2H-AlN, gold-for-aluminum substitution, charge +1, spin 3/2, about C3v symmetry, nucleus: N with 4 Al at 1.89 to 1.93 Å, 3.07 Å from the atom with the most spin
functional: DD-PBE0 on HSE06 geometries
isotropic part of the nitrogen-14 hyperfine tensor: 1.25 MHz
¹⁴N dipolar HFCC A_dip (A∥ = A_iso + 2A_dip): 0.46 MHz
¹⁴N quadrupole coupling constant e²qQ/h: 0.18 MHz
integrated spin magnetization in the atom's Voronoi volume: 0.034 electrons